{"formula": "hydrogen interstitial defect in amorphous In-Al-Zn oxide of metal composition In:Al:Zn = 3:1:2", "case": "18 sampled electron trap sites, EF at the CBM", "xc": "r2SCAN", "remark": "a learned potential made the glass; not checked against measurements", "percentage of sites favoring the +1 charge state energetically [%]": 100}